Relaxed structures from a DFT study of interstitial H near the interface of amorphous HfO2 on monolayer MoS2

They can include metastable forms and reference structures, such as a clean host or a free molecule. Learned potentials proposed many of the starting structures, and made any amorphous part.

A periodic cell (H9Hf46Mo16O96S32, charge -1), relaxed in r2SCAN+rVV10:
199
Lattice="12.6898 0 0 0 10.9897 0 0 0 19.6023" pbc="T T T"
S 7.535 1.341 1.384
S 9.208 4.031 1.536
S 6.005 4.057 1.53
S 1.267 6.8 1.532
S 4.413 6.837 1.545
S 7.614 6.834 1.505
S 10.793 6.778 1.49
S 2.869 9.577 1.546
S 12.412 9.557 1.532
S 1.25 1.302 1.611
S 4.412 1.323 1.562
S 10.762 1.267 1.621
S 2.822 4.05 1.57
S 12.365 4.024 1.555
S 6.029 9.593 1.56
S 9.242 9.627 1.58
Mo 12.41 0.34 3.141
Mo 2.841 0.398 3.135
Mo 6.063 0.465 3.102
Mo 8.972 0.529 3.103
Mo 7.585 3.085 3.073
Mo 10.778 3.138 3.126
Mo 4.422 3.158 3.108
Mo 2.851 5.893 3.1
Mo 6.028 5.916 3.066
Mo 9.185 5.899 3.061
Mo 12.361 5.877 3.085
Mo 1.29 8.628 3.092
Mo 10.865 8.583 3.067
Mo 4.441 8.664 3.104
Mo 7.619 8.652 3.075
Mo 1.252 3.142 3.151
S 6.034 4.084 4.624
S 9.164 4.07 4.644
S 1.27 6.793 4.65
S 4.459 6.817 4.638
S 7.617 6.829 4.617
S 10.763 6.781 4.631
S 12.403 9.497 4.646
S 9.231 9.579 4.566
S 1.251 1.297 4.701
S 4.442 1.329 4.669
S 10.716 1.269 4.665
S 2.865 4.08 4.684
S 12.348 4.076 4.675
S 2.865 9.54 4.673
S 6.05 9.577 4.658
S 7.519 1.386 4.79
H 8.993 10.119 6.632
H 11.369 7.457 6.839
H 8.974 3.4 7.114
O 2.501 2.088 7.256
O 11.935 10.704 7.296
O 12.043 2.599 7.383
H 6.277 5.442 7.379
O 12.172 7.537 7.375
O 9.171 10.742 7.354
Hf 10.71 1.204 7.457
O 1.582 4.777 7.624
O 6.677 6.311 7.552
O 3.635 6.63 7.639
O 5.323 3.889 7.792
O 4.307 9.813 7.817
O 8.928 2.85 7.919
O 1.911 9.798 7.985
Hf 3.104 0.542 8.311
O 5.167 1.107 8.264
Hf 1.028 2.872 8.35
Hf 3.586 4.734 8.255
O 11.035 5.005 8.352
Hf 12.665 9.312 8.409
O 7.563 8.977 8.479
Hf 6.597 2.604 8.618
Hf 0.109 5.85 8.557
Hf 3.257 8.239 8.629
Hf 5.984 10.222 8.825
O 1.308 7.523 9.083
O 7.498 0.682 9.235
Hf 7.204 7.046 9.24
O 1.054 1.125 9.3
O 10.43 0.753 9.397
O 9.12 6.445 9.409
O 10.719 8.865 9.424
Hf 9.107 10.073 9.377
O 7.474 4.429 9.548
O 2.993 3.221 9.6
Hf 9.609 4.413 9.582
O 5.299 8.1 9.565
O 0.618 4.277 9.931
O 3.685 5.586 10.151
O 3.178 0.205 10.322
O 12.195 6.556 10.444
O 0.458 9.717 10.375
O 5.964 2.554 10.5
O 11.13 3.211 10.571
O 3.068 8.326 10.769
O 8.447 8.547 10.85
O 5.797 10.575 10.77
Hf 10.218 7.369 10.922
O 8.557 2.67 10.998
O 6.505 6.239 11.082
Hf 1.186 0.541 11.183
Hf 0.893 7.941 11.181
Hf 10.298 1.583 11.27
Hf 4.631 6.992 11.277
O 8.869 10.947 11.302
Hf 7.099 1.075 11.401
Hf 2.92 4.045 11.43
O 10.259 5.355 11.374
Hf 6.846 4.181 11.531
Hf 12.196 4.689 11.622
Hf 4.044 10.197 11.847
O 1.488 5.498 11.982
O 1.787 2.334 12.098
O 11.658 8.266 12.123
O 12.044 0.789 12.159
O 4.88 4.258 12.258
O 5.247 8.615 12.496
O 2.089 10.276 12.499
Hf 8.253 9.317 12.748
O 6.863 2.453 13.037
O 8.211 4.699 13.013
O 9.295 7.413 12.991
O 4.553 0.629 13.053
O 3.768 6.555 13.102
O 1.533 7.926 13.054
O 7.146 10.907 13.179
O 9.828 1.745 13.283
O 12.344 3.649 13.4
O 9.96 9.861 13.487
O 2.777 4.08 13.689
O 12.217 6.208 13.745
Hf 1.8 6.12 13.997
Hf 11.054 8.003 14.044
Hf 11.211 0.39 14.07
Hf 1.331 2.64 14.138
O 6.071 5.98 14.135
Hf 8.519 3.036 14.25
Hf 5.022 7.738 14.329
Hf 5.911 0.912 14.449
Hf 4.661 4.519 14.413
Hf 8.101 6.311 14.391
O 7.212 8.332 14.402
Hf 1.614 9.5 14.388
O 12.269 9.653 14.512
O 1.737 0.588 14.651
O 3.549 9.081 14.853
O 4.793 2.546 15.107
Hf 11.636 4.852 15.241
O 10.08 6.248 15.172
O 12.44 1.759 15.334
O 10.214 3.364 15.427
O 0.991 4.652 15.382
O 3.498 5.956 15.429
O 1.24 7.57 15.405
O 7.889 4.567 15.485
O 7.54 1.809 15.56
O 5.721 10.305 15.652
O 10.193 0.504 15.754
O 10.009 8.728 15.867
O 2.234 2.645 16.096
O 5.268 7.784 16.36
O 5.373 4.599 16.497
O 7.915 6.954 16.485
Hf 7.102 8.886 16.577
O 1.622 9.743 16.631
Hf 1.289 0.757 16.694
O 12.017 6.342 16.751
Hf 3.946 9.578 16.832
Hf 10.996 2.104 16.898
Hf 4.22 2.497 17.062
O 8.113 10.508 17.094
O 3.393 0.549 17.17
Hf 10.216 7.149 17.157
O 12.026 3.789 17.267
Hf 1.343 4.088 17.347
Hf 7.27 5.067 17.317
Hf 0.886 7.769 17.293
Hf 3.931 6.104 17.415
Hf 10.297 10.216 17.352
O 12.096 0.403 17.517
Hf 7.668 1.504 17.559
O 1.771 5.98 17.848
O 3.077 8.004 17.774
O 11.698 8.6 17.832
O 5.741 1.63 17.928
O 7.921 3.399 18.036
O 3.384 4.115 17.967
O 5.686 9.4 18.12
O 9.689 1.222 18.155
O 9.219 5.654 18.209
O 1.339 2.19 18.314
O 9.072 8.567 18.287
O 5.771 6.073 18.498
H 9.57 4.969 18.793
H 5.881 10.102 18.754
H 1.02 1.938 19.197
H 5.95 6.656 19.247
H 8.989 8.581 19.255

A periodic cell (H9Hf46Mo16O96S32, charge -1), relaxed in r2SCAN+rVV10:
199
Lattice="12.6898 0 0 0 10.9897 0 0 0 19.6023" pbc="T T T"
S 7.575 1.438 1.389
S 1.323 1.402 1.531
S 4.466 1.419 1.548
S 6.054 4.148 1.53
S 9.254 4.116 1.535
S 12.411 4.11 1.538
S 1.323 6.877 1.517
S 4.468 6.927 1.544
S 7.657 6.915 1.495
S 10.841 6.852 1.474
S 12.473 9.632 1.492
S 2.928 9.664 1.523
S 9.295 9.712 1.545
S 10.799 1.355 1.626
S 2.88 4.143 1.562
S 6.08 9.688 1.553
Mo 10.922 8.669 3.034
Mo 12.487 0.427 3.09
Mo 2.885 0.496 3.103
Mo 6.105 0.555 3.096
Mo 9.007 0.603 3.095
Mo 1.301 3.218 3.119
Mo 4.472 3.246 3.102
Mo 7.631 3.185 3.075
Mo 10.828 3.231 3.12
Mo 2.902 5.981 3.094
Mo 6.077 6.003 3.065
Mo 9.233 5.983 3.052
Mo 12.413 5.959 3.069
Mo 1.345 8.712 3.063
Mo 7.675 8.739 3.057
Mo 4.494 8.755 3.094
S 9.296 9.656 4.542
S 10.775 1.334 4.637
S 6.077 4.176 4.626
S 9.219 4.158 4.642
S 1.318 6.886 4.635
S 4.506 6.912 4.634
S 7.67 6.922 4.611
S 10.817 6.875 4.608
S 2.909 9.637 4.648
S 12.46 9.589 4.607
S 6.104 9.665 4.647
S 1.298 1.381 4.666
S 4.479 1.414 4.656
S 2.905 4.16 4.671
S 12.406 4.156 4.661
S 7.567 1.473 4.782
H 9.005 10.107 6.63
H 11.388 7.425 6.821
H 8.98 3.38 7.124
O 2.48 2.031 7.249
O 11.925 10.674 7.295
O 12.044 2.577 7.38
H 6.285 5.418 7.381
O 12.181 7.504 7.371
O 9.162 10.731 7.356
Hf 10.711 1.184 7.468
O 1.578 4.747 7.622
O 6.677 6.289 7.559
O 3.63 6.611 7.62
O 5.322 3.861 7.781
O 4.301 9.775 7.835
O 8.932 2.822 7.923
O 1.905 9.761 7.996
Hf 3.586 4.716 8.235
Hf 3.094 0.503 8.319
O 5.16 1.076 8.265
Hf 1.029 2.838 8.35
O 11.038 4.971 8.373
Hf 12.658 9.281 8.408
O 7.553 8.955 8.484
Hf 6.588 2.577 8.621
Hf 0.109 5.82 8.562
Hf 3.257 8.197 8.647
Hf 5.977 10.2 8.835
O 1.306 7.489 9.094
O 7.496 0.658 9.24
O 1.035 1.103 9.318
Hf 7.195 7.026 9.251
O 10.435 0.728 9.408
O 9.108 6.409 9.417
O 10.708 8.833 9.417
Hf 9.104 10.048 9.38
O 2.999 3.189 9.573
O 7.466 4.392 9.555
Hf 9.601 4.376 9.597
O 5.286 8.057 9.587
O 0.64 4.252 9.946
O 3.669 5.57 10.127
O 3.156 0.168 10.328
O 12.177 6.536 10.446
O 0.439 9.687 10.374
O 5.957 2.524 10.504
O 11.136 3.179 10.582
O 3.06 8.282 10.795
O 8.437 8.521 10.848
O 5.783 10.562 10.773
Hf 10.203 7.339 10.929
O 8.566 2.64 11.004
O 6.508 6.213 11.095
Hf 1.156 0.501 11.2
Hf 0.876 7.912 11.186
Hf 10.312 1.548 11.292
Hf 4.621 6.931 11.307
O 8.877 10.912 11.309
Hf 7.107 1.052 11.403
Hf 2.884 4.017 11.395
O 10.245 5.323 11.382
Hf 6.834 4.149 11.534
Hf 12.19 4.676 11.625
Hf 4.028 10.152 11.838
O 1.496 5.49 11.966
O 1.773 2.302 12.086
O 11.627 8.263 12.13
O 12.032 0.745 12.228
O 4.857 4.294 12.234
O 5.261 8.585 12.479
O 2.074 10.245 12.507
Hf 8.246 9.288 12.751
O 6.842 2.425 13.03
O 8.189 4.666 13.027
O 9.281 7.389 12.992
O 4.512 0.576 13.066
O 1.501 7.903 13.054
O 3.757 6.564 13.164
O 7.126 10.875 13.172
O 9.787 1.681 13.292
O 12.316 3.594 13.368
O 9.93 9.835 13.549
O 2.77 4.042 13.656
O 12.196 6.169 13.652
Hf 1.795 6.089 13.995
Hf 11.139 0.362 14.147
Hf 1.331 2.605 14.121
Hf 11.066 7.947 14.053
O 6.032 5.965 14.178
Hf 8.52 3.008 14.278
Hf 5.047 7.768 14.337
Hf 5.883 0.881 14.432
Hf 4.636 4.491 14.409
Hf 8.064 6.282 14.385
O 7.207 8.319 14.408
Hf 1.611 9.464 14.397
O 12.25 9.607 14.561
O 1.717 0.552 14.675
O 3.574 9.114 14.854
O 4.773 2.52 15.082
Hf 11.576 4.796 15.148
O 10.006 6.174 15.136
O 12.444 1.765 15.326
O 0.945 4.58 15.319
O 10.202 3.277 15.429
O 1.37 7.545 15.391
O 7.502 1.782 15.545
O 7.823 4.527 15.498
O 3.441 5.822 15.482
O 5.748 10.314 15.699
O 10.171 0.586 15.876
O 9.943 8.699 15.879
O 2.26 2.613 16.095
O 12.001 6.55 16.423
O 5.274 7.801 16.356
O 7.876 6.913 16.479
O 5.306 4.497 16.568
Hf 7.117 8.882 16.624
Hf 1.307 0.721 16.715
O 1.654 9.684 16.653
Hf 3.933 9.53 16.862
Hf 11.28 2.118 16.974
Hf 4.21 2.512 17.047
O 11.836 4.098 17.132
Hf 10.178 7.076 17.121
O 8.14 10.527 17.201
O 3.351 0.546 17.268
Hf 1.234 4.018 17.285
Hf 7.232 5.041 17.329
Hf 0.847 7.74 17.259
Hf 10.317 10.109 17.337
O 12.086 0.131 17.405
Hf 3.833 6.01 17.45
Hf 7.633 1.51 17.517
O 1.642 5.943 17.845
O 3.083 7.926 17.781
O 5.744 1.606 17.888
O 11.617 8.472 17.915
O 0.534 2.232 17.971
O 3.251 4.027 18.024
O 7.906 3.379 18.067
O 9.179 5.627 18.22
O 8.981 8.486 18.249
O 5.689 9.355 18.152
O 9.78 1.27 18.31
O 5.703 6.044 18.49
H 9.534 4.915 18.769
H 5.888 10.016 18.829
H 5.865 6.696 19.184
H 8.892 8.454 19.213
H 9.97 1.415 19.263

A periodic cell (H9Hf46Mo16O96S32, net moment 1 μB), relaxed in r2SCAN+rVV10:
199
Lattice="12.6898 0 0 0 10.9897 0 0 0 19.6023" pbc="T T T"
H 0.74 4.797 0.398
S 12.549 4.263 1.339
S 1.338 1.459 1.509
S 4.497 1.48 1.53
S 7.66 1.477 1.52
S 2.947 4.22 1.541
S 6.084 4.212 1.525
S 9.274 4.187 1.541
S 1.362 6.989 1.493
S 4.49 6.987 1.539
S 7.659 6.958 1.492
S 10.839 6.953 1.456
S 2.938 9.735 1.511
S 6.076 9.734 1.536
S 9.259 9.748 1.495
S 12.457 9.733 1.467
S 10.847 1.498 1.553
Mo 9.257 6.049 3.038
Mo 12.448 6.055 3.009
Mo 1.341 8.805 3.044
Mo 7.668 8.793 3.046
Mo 10.867 8.79 3.004
Mo 12.438 0.549 3.063
Mo 2.912 0.564 3.086
Mo 6.081 0.562 3.091
Mo 9.247 0.556 3.075
Mo 1.338 3.304 3.051
Mo 4.508 3.304 3.097
Mo 7.663 3.308 3.084
Mo 2.921 6.057 3.083
Mo 6.085 6.054 3.071
Mo 4.503 8.809 3.09
Mo 10.804 3.287 3.166
S 1.306 1.47 4.616
S 7.664 1.474 4.646
S 2.911 4.22 4.645
S 6.088 4.235 4.642
S 12.438 4.243 4.593
S 1.317 6.969 4.609
S 4.51 6.972 4.641
S 7.683 6.974 4.606
S 10.85 6.964 4.556
S 2.904 9.713 4.636
S 6.103 9.709 4.644
S 9.278 9.668 4.559
S 12.44 9.684 4.578
S 10.821 1.429 4.664
S 4.494 1.472 4.656
S 9.226 4.249 4.664
H 9.011 10.099 6.673
H 11.246 7.411 6.968
H 9.011 3.383 7.144
O 2.479 2.004 7.205
O 12.057 2.56 7.322
O 11.89 10.644 7.263
H 6.287 5.403 7.408
O 12.126 7.488 7.358
O 9.14 10.774 7.351
Hf 10.718 1.178 7.54
O 6.695 6.277 7.533
O 1.583 4.738 7.597
O 3.631 6.598 7.606
O 5.316 3.847 7.766
O 4.296 9.765 7.806
O 8.941 2.789 7.912
O 1.892 9.748 7.952
O 5.156 1.061 8.243
Hf 3.585 4.706 8.248
Hf 3.086 0.486 8.302
Hf 1.034 2.827 8.324
O 11.004 4.962 8.332
Hf 12.645 9.262 8.395
O 7.553 8.95 8.464
Hf 6.577 2.562 8.642
Hf 0.09 5.792 8.552
Hf 3.244 8.191 8.625
Hf 5.966 10.184 8.834
O 1.287 7.48 9.049
O 7.486 0.649 9.237
Hf 7.189 7.017 9.245
O 1.027 1.083 9.281
O 10.459 0.691 9.438
O 9.099 6.404 9.41
O 10.693 8.82 9.397
Hf 9.089 10.036 9.395
O 7.459 4.376 9.543
O 2.971 3.17 9.557
Hf 9.594 4.373 9.596
O 5.283 8.056 9.564
O 0.582 4.229 9.892
O 3.687 5.532 10.133
O 3.153 0.148 10.306
O 0.429 9.673 10.348
O 12.178 6.518 10.43
O 5.934 2.513 10.507
O 11.111 3.164 10.564
O 3.046 8.26 10.758
O 8.43 8.513 10.837
O 5.776 10.548 10.767
Hf 10.201 7.325 10.927
O 8.546 2.627 11.002
O 6.492 6.2 11.082
Hf 1.151 0.489 11.175
Hf 0.867 7.902 11.164
Hf 10.3 1.544 11.313
Hf 4.607 6.934 11.293
O 8.865 10.906 11.306
Hf 7.092 1.039 11.414
Hf 2.921 3.972 11.416
O 10.243 5.311 11.369
Hf 6.834 4.137 11.54
Hf 12.187 4.647 11.62
Hf 4.023 10.157 11.842
O 1.502 5.417 11.946
O 1.777 2.275 12.069
O 11.63 8.236 12.117
O 12.038 0.733 12.192
O 4.868 4.247 12.254
O 5.234 8.576 12.47
O 2.06 10.216 12.477
Hf 8.255 9.274 12.75
O 4.526 0.589 13.045
O 6.845 2.412 13.028
O 8.187 4.657 13.021
O 9.273 7.369 12.978
O 1.499 7.861 13.025
O 3.753 6.534 13.143
O 7.128 10.856 13.171
O 9.802 1.669 13.295
O 12.299 3.551 13.349
O 9.95 9.808 13.513
O 12.189 6.127 13.636
O 2.778 3.998 13.656
Hf 1.785 6.049 13.975
Hf 11.056 7.917 14.048
Hf 11.179 0.331 14.131
Hf 1.319 2.568 14.116
O 6.019 5.937 14.186
Hf 8.531 2.995 14.271
Hf 5.036 7.739 14.323
Hf 5.894 0.863 14.438
Hf 4.635 4.448 14.426
Hf 8.055 6.264 14.381
O 7.191 8.298 14.385
Hf 1.601 9.427 14.371
O 12.252 9.561 14.546
O 1.703 0.513 14.651
O 3.557 9.077 14.827
O 4.794 2.486 15.117
O 9.997 6.15 15.122
Hf 11.564 4.758 15.156
O 12.446 1.74 15.336
O 0.934 4.537 15.294
O 1.371 7.506 15.37
O 7.525 1.766 15.527
O 10.185 3.25 15.454
O 7.814 4.509 15.501
O 3.421 5.779 15.472
O 5.71 10.272 15.655
O 10.185 0.513 15.806
O 9.922 8.694 15.872
O 2.273 2.568 16.079
O 11.99 6.531 16.394
O 5.245 7.772 16.353
O 7.854 6.911 16.466
O 5.292 4.484 16.591
Hf 7.089 8.874 16.58
O 1.643 9.652 16.634
Hf 1.282 0.697 16.699
Hf 3.898 9.488 16.836
Hf 11.227 2.071 17.027
Hf 4.239 2.438 17.08
O 11.841 4.07 17.146
Hf 10.173 7.093 17.096
Hf 0.825 7.708 17.234
O 8.08 10.508 17.161
O 3.346 0.507 17.279
Hf 1.237 3.96 17.252
Hf 7.202 5.051 17.318
O 12.078 0.107 17.402
Hf 3.81 5.965 17.435
Hf 10.263 10.166 17.352
Hf 7.75 1.535 17.496
O 3.064 7.887 17.788
O 5.803 1.547 17.903
O 1.617 5.895 17.852
O 11.613 8.446 17.921
O 0.557 2.201 17.995
O 3.249 3.973 18.035
O 7.828 3.418 18.134
O 5.655 9.405 18.132
O 9.75 1.258 18.184
O 9.174 5.639 18.216
O 8.959 8.487 18.248
O 5.672 6.078 18.505
H 5.851 10.267 18.53
H 9.543 4.851 18.631
H 5.832 6.891 19
H 8.826 8.3 19.183

A periodic cell (H9Hf46Mo16O96S32, net moment 1 μB), relaxed in r2SCAN+rVV10:
199
Lattice="12.6898 0 0 0 10.9897 0 0 0 19.6023" pbc="T T T"
S 1.349 1.372 1.546
S 4.498 1.378 1.548
S 7.67 1.375 1.514
S 6.084 4.117 1.525
S 9.285 4.105 1.522
S 12.461 4.105 1.528
S 1.357 6.863 1.521
S 7.674 6.868 1.501
S 10.871 6.854 1.486
S 2.943 9.631 1.533
S 9.28 9.644 1.518
S 12.473 9.627 1.497
S 10.875 1.38 1.55
S 2.922 4.113 1.566
S 4.491 6.883 1.556
S 6.088 9.63 1.55
Mo 9.27 5.955 3.05
Mo 10.882 8.693 3.036
Mo 12.453 0.444 3.093
Mo 2.924 0.459 3.112
Mo 6.095 0.465 3.098
Mo 9.263 0.469 3.077
Mo 1.34 3.198 3.118
Mo 4.516 3.205 3.109
Mo 7.684 3.21 3.07
Mo 10.867 3.215 3.097
Mo 2.928 5.952 3.107
Mo 6.1 5.956 3.076
Mo 12.454 5.95 3.069
Mo 1.353 8.695 3.071
Mo 4.515 8.707 3.106
Mo 7.683 8.698 3.064
S 7.681 1.388 4.642
S 10.839 1.369 4.645
S 6.116 4.133 4.639
S 9.266 4.14 4.631
S 1.339 6.87 4.645
S 7.696 6.873 4.617
S 10.848 6.868 4.593
S 9.288 9.588 4.579
S 12.454 9.584 4.609
S 1.32 1.354 4.66
S 4.514 1.374 4.67
S 2.938 4.123 4.677
S 12.443 4.144 4.652
S 4.529 6.868 4.653
S 2.921 9.605 4.658
S 6.117 9.615 4.657
H 9.017 10.118 6.679
H 11.225 7.449 6.988
H 9.01 3.413 7.144
O 2.477 2.053 7.21
O 12.047 2.588 7.324
O 11.882 10.678 7.254
O 9.135 10.801 7.35
H 6.279 5.437 7.417
O 12.112 7.528 7.36
Hf 10.708 1.209 7.544
O 6.691 6.311 7.538
O 1.575 4.778 7.595
O 3.623 6.636 7.614
O 5.312 3.887 7.774
O 4.292 9.809 7.805
O 8.936 2.818 7.91
O 1.887 9.796 7.95
O 5.156 1.101 8.246
Hf 3.084 0.532 8.306
Hf 1.023 2.868 8.327
Hf 3.578 4.741 8.254
O 10.998 5.001 8.329
Hf 12.64 9.304 8.393
O 7.552 8.985 8.469
Hf 6.576 2.6 8.644
Hf 0.084 5.834 8.553
Hf 3.236 8.236 8.62
Hf 5.965 10.22 8.833
O 1.278 7.527 9.044
O 7.486 0.683 9.24
Hf 7.19 7.051 9.247
O 1.021 1.125 9.283
O 10.458 0.724 9.441
O 9.099 6.443 9.414
O 10.691 8.856 9.401
Hf 9.086 10.069 9.401
O 7.463 4.412 9.544
O 2.961 3.208 9.563
Hf 9.595 4.41 9.598
O 5.282 8.097 9.559
O 0.567 4.271 9.884
O 3.691 5.562 10.139
O 3.148 0.192 10.308
O 0.422 9.72 10.345
O 12.179 6.559 10.435
O 5.935 2.549 10.508
O 11.108 3.199 10.57
O 3.041 8.303 10.75
O 8.43 8.55 10.845
O 5.771 10.585 10.766
Hf 10.201 7.363 10.934
O 8.544 2.66 11.006
O 6.489 6.235 11.081
Hf 1.147 0.535 11.178
Hf 0.86 7.953 11.163
Hf 10.299 1.578 11.32
Hf 4.606 6.981 11.283
O 8.865 10.942 11.312
Hf 7.09 1.073 11.416
Hf 2.933 4.003 11.427
O 10.243 5.348 11.369
Hf 6.837 4.172 11.542
Hf 12.189 4.686 11.623
Hf 4.019 10.197 11.842
O 1.506 5.436 11.948
O 1.775 2.315 12.075
O 11.628 8.282 12.122
O 12.037 0.77 12.202
O 4.876 4.268 12.262
O 5.225 8.613 12.473
O 2.055 10.255 12.475
Hf 8.261 9.312 12.76
O 4.518 0.633 13.04
O 6.845 2.444 13.03
O 8.191 4.687 13.022
O 9.277 7.407 12.985
O 1.496 7.9 13.019
O 3.748 6.568 13.123
O 7.119 10.887 13.17
O 9.801 1.703 13.302
O 12.293 3.582 13.352
O 9.953 9.849 13.527
O 12.187 6.156 13.608
O 2.788 4.03 13.664
Hf 1.794 6.087 13.968
Hf 11.178 0.373 14.145
Hf 1.319 2.609 14.124
Hf 11.065 7.944 14.059
O 6.019 5.971 14.173
Hf 8.529 3.028 14.277
Hf 5.021 7.763 14.321
Hf 5.885 0.898 14.434
Hf 4.645 4.477 14.427
Hf 8.052 6.298 14.379
O 7.184 8.333 14.388
Hf 1.603 9.47 14.369
O 12.252 9.597 14.562
O 1.693 0.558 14.653
O 3.562 9.13 14.823
O 4.786 2.517 15.123
Hf 11.568 4.787 15.133
O 9.989 6.166 15.115
O 0.944 4.584 15.287
O 12.443 1.788 15.354
O 1.4 7.551 15.359
O 7.513 1.795 15.526
O 10.178 3.283 15.463
O 7.798 4.538 15.497
O 3.446 5.84 15.456
O 5.713 10.322 15.67
O 10.185 0.555 15.824
O 9.907 8.72 15.868
O 2.265 2.614 16.091
O 11.988 6.619 16.319
O 5.245 7.812 16.349
O 7.853 6.935 16.465
O 5.291 4.517 16.59
Hf 7.088 8.9 16.577
O 1.635 9.698 16.63
Hf 1.267 0.743 16.706
Hf 3.9 9.54 16.835
Hf 11.217 2.131 17.051
Hf 4.22 2.486 17.082
O 11.85 4.145 17.111
Hf 10.17 7.11 17.085
Hf 0.826 7.758 17.215
O 8.083 10.533 17.166
O 3.331 0.551 17.282
Hf 1.228 4.016 17.263
Hf 7.204 5.075 17.319
Hf 10.267 10.18 17.343
O 12.065 0.153 17.426
Hf 3.811 6.019 17.426
Hf 7.704 1.551 17.491
O 1.618 5.956 17.817
O 3.07 7.941 17.786
O 5.773 1.58 17.918
O 11.604 8.472 17.916
O 0.543 2.253 17.995
O 3.247 4.032 18.034
O 7.82 3.43 18.126
O 5.656 9.431 18.135
O 9.707 1.262 18.202
O 9.193 5.64 18.197
O 8.954 8.501 18.241
O 5.679 6.116 18.498
H 9.588 4.841 18.571
H 5.853 10.283 18.551
H 10.4 2.761 19.016
H 5.844 6.93 18.99
H 8.837 8.333 19.181
